{"formula": "Cd3HgZn2Se6", "sg": "Cm", "case": "neutral Se vacancy (next to 2 Cd and 2 Zn), 36-atom cell", "xc": "revPBE0", "remark": "doubtful: the step to a band edge, which was taken from another method's bands, may not hold here", "computed largest energy gap near the Fermi level [eV]": 2.555, "computed energy of the lowest unoccupied state relative to the highest occupied state [eV]": 2.555}
{"formula": "calcium vanadium oxide (CaV2O5)", "sg": "P21/m, #11", "case": "Br incorporated on the O sublattice (Br(O)) (next to 3 V), 1 of 20 replaced", "xc": "vdW-DF2", "remark": "doubtful: the result may have an error that comes from the set-up or the analysis", "computed largest energy gap near the Fermi level [eV]": 0.241}
{"formula": "intermetallic CaMg8Rh4", "sg": "I4/mmm, #139", "xc": "MS2", "remark": "doubtful: the average over energy may be far from the value at the Fermi level itself, and can even change the other way", "electronic DOS in a window of about ±0.4 eV centered on the Fermi energy [states/eV per atom]": 0.485}
{"formula": "Pb2TiNbO6", "sg": "P4/mmm", "case": "Sb substituting for Pb, 1 in 8", "xc": "r2SCAN", "electronic DOS in a window of about ±0.4 eV centered on the Fermi energy [states/eV per atom]": 0.325}
{"formula": "intermetallic ZrIr2Ni", "sg": "P4/mmm, #123", "xc": "PET-OMat-S (machine-learned potential)", "arithmetic mean of the Voigt and Reuss shear moduli [GPa]": 121.2, "Young's modulus E in the Hill approximation [GPa]": 310.9, "c11 [GPa]": 359.0, "c12 [GPa]": 170.6, "c13 [GPa]": 184.0, "c33 [GPa]": 343.9}
{"formula": "RhCo4Ga5", "sg": "P4/mmm", "case": "(110) surface, 4.1 Å film", "xc": "HSE06", "magnetic moment per atom [μB/atom]": 0.64}
{"formula": "tetragonal PTO", "xc": "HSE06", "computed largest energy gap near the Fermi level [eV]": 3.059, "computed energy of the lowest unoccupied state relative to the highest occupied state [eV]": 3.059}
{"formula": "Sc3As2S", "sg": "Immm, #71", "xc": "MS-PBEl", "electronic DOS in a window of about ±0.2 eV centered on the Fermi energy [states/eV per atom]": 0.280}
{"formula": "Fe4Ir3Ni", "sg": "C2/m", "xc": "PBEsol", "remark": "not the ground state", "electronic DOS in a window of about ±0.4 eV centered on the Fermi energy [states/eV per atom]": 1.249, "spin polarization around the Fermi energy [%]": 11.53, "maximum atom-resolved spin moment [Bohr magnetons]": 2.154}
{"formula": "Al4NP3 (11-20)", "sg": "R3m, #160", "case": "3.7 Å slab", "xc": "r2SCAN", "E_vac − E_VBM [eV]": 6.14}
{"formula": "barium platinum sulfide (Ba6PtS5)", "sg": "C2/m, #12", "case": "(010) slab, 20.1 Å slab", "xc": "HSE06", "E_vac − E_CBM [eV]": 1.83}
{"formula": "Nb5V2CN6", "sg": "P3m1, #156", "xc": "LDA", "remark": "doubtful: it includes the strain energy of another functional's geometry", "E_form [eV/atom]": -1.33}
{"formula": "Ti3In", "sg": "Pmmn", "case": "(001) surface, 10.5 Å film", "xc": "PBEsol", "surface energy per unit area [J/m2]": 1.72}
{"formula": "Ti6Co7Al16", "sg": "Fm-3m", "case": "Mo substituting for Ti, 1 in 6", "xc": "PBEsol", "electronic DOS in a window of about ±0.4 eV centered on the Fermi energy [states/eV per atom]": 0.634}
{"formula": "pyrite-type SiN2", "case": "Ru incorporated on the Si sublattice (Ru(Si)), 1 of 16 replaced", "xc": "r2SCAN", "remark": "doubtful", "maximum atom-resolved spin moment [Bohr magnetons]": 1.205}
{"formula": "CaPdNiP2", "sg": "I-4m2", "case": "(100) surface, 6.0 Å film", "xc": "r2SCAN", "electronic DOS in a window of about ±0.2 eV centered on the Fermi energy [states/eV per atom]": 0.410}
{"formula": "intermetallic Nb7Ru (100)", "sg": "I4/mmm, #139", "case": "4.6 Å slab", "xc": "HSE12s", "E_vac − E_F [eV]": 4.43}
{"formula": "NaAlPo2", "sg": "I4/mcm", "case": "(101) surface, 5.3 Å film", "xc": "mBEEF", "remark": "doubtful: it includes the strain energy of another functional's geometry", "surface energy per unit area [J/m2]": 0.13}
{"formula": "gallium aluminum arsenide (Ga2AlAs3)", "sg": "P21, #4", "case": "neutral antisite Ga on the Al sublattice (Ga(Al)), relative to the pure elements, supercell of 72 atoms", "xc": "HSE06", "remark": "doubtful: it includes the strain energy of another functional's geometry", "formation energy [eV]": 0.32}
{"formula": "BaCaAl4Se4Te4", "sg": "C222, #21", "xc": "LDA", "average volume per atom [Å^3/atom]": 28.5}
{"formula": "RuRh2Co2", "sg": "P3m1", "case": "Fe substituting for Co (next to 12 Co), 6.25% Fe", "xc": "r2SCAN", "electronic DOS in a window of about ±0.4 eV centered on the Fermi energy [states/eV per atom]": 1.127, "spin polarization around the Fermi energy [%]": -13.36, "total spin moment per cell [Bohr magnetons]": 34.54, "maximum atom-resolved spin moment [Bohr magnetons]": 3.039}
{"formula": "hafnium gold nitride (Hf2AuN)", "sg": "P63/mmc, #194", "case": "Sb incorporated on the Au sublattice (Sb(Au)), 1 of 8 replaced", "xc": "HSE06", "remark": "doubtful: it includes the strain energy of another functional's geometry", "substitution energy E_sub [eV]": -0.13}
{"formula": "yttrium lutetium scandium oxide (Y2LuScO6)", "sg": "P-6m2, #187", "xc": "PBEsol", "average electron effective mass [mₑ]": 0.93}
{"formula": "RuCoNi", "sg": "C2/m", "xc": "MACE-MPA-0 (machine-learned potential)", "E_form [eV/atom]": 0.15}